half-Heusler DyNiSb / DFT-r2SCAN / density of states within about 0.2 eV of the Fermi energy 2.443 states/eV per atom / mean Fermi speed 0.354 10⁵ m/s / spin polarisation near the Fermi level -96.95 % / maximum site-projected spin moment 4.906 μ_B
WTiS2Te2 (P-6m2) / DFT-r2SCAN / density of states within about 0.2 eV of the Fermi energy 0.623 states/eV per atom / spin polarisation near the Fermi level 38.23 % / maximum site-projected spin moment 0.189 μ_B
HfTiB2 (Pmc21), -2% [100] uniaxial strain / DFT-PBEsol / density of states within about 0.2 eV of the Fermi energy 0.511 states/eV per atom / E_strain 7.321 meV per atom / uniaxial stress σ (positive in tension) -10.18 GPa
Ti2WPdSi4 (Pm) / DFT-PBEsol / density of states within about 0.2 eV of the Fermi energy 0.654 states/eV per atom
Al2RuFeO6 (R3) / WC (remark: doubtful: the average over energy may be far from the value at the Fermi level itself, and can even change the other way) / density of states within about 0.2 eV of the Fermi energy 0.724 states/eV per atom / spin polarisation near the Fermi level -9.05 %
Cd2NF (P-3m1) / LDA (VWN) / density of states within about 0.2 eV of the Fermi energy 0.214 states/eV per atom / mean Fermi speed 2.079 10⁵ m/s
BaPd2Sb2 (P4/mmm), +1% biaxial strain in the (001) plane / DFT (LDA) / density of states within about 0.2 eV of the Fermi energy 0.374 states/eV per atom
WTaS3Se (P3m1) / PBE+D3(BJ) / density of states within about 0.2 eV of the Fermi energy 0.428 states/eV per atom
SnGe2C (R3m) / DFT-PBEsol / density of states within about 0.2 eV of the Fermi energy 0.083 states/eV per atom
Co3PtSi4 (R3) / DFT-r2SCAN / density of states within about 0.2 eV of the Fermi energy 0.406 states/eV per atom
lanthanum disulfide (LaS2) (P4/nmm) / DFT-r2SCAN / density of states within about 0.2 eV of the Fermi energy 0.154 states/eV per atom
K2WAgBr6 (Fm-3m), pressurized to 2 GPa / DFT-PBE / density of states within about 0.2 eV of the Fermi energy 1.117 states/eV per atom
rock-salt HfN (Fm-3m), -3% uniaxial strain along [001], other dimensions held / DFT (LDA) / density of states within about 0.2 eV of the Fermi energy 0.292 states/eV per atom / mean Fermi speed 11.09 10⁵ m/s
Ta2WMo2 (I4mm) / DFT-PBE / density of states within about 0.2 eV of the Fermi energy 0.500 states/eV per atom
PtNiGeSi (Pm) / DFT-PBEsol / density of states within about 0.2 eV of the Fermi energy 0.269 states/eV per atom
GaAlPSb (R3m) / DFT-PBEsol / density of states within about 0.2 eV of the Fermi energy 0.038 states/eV per atom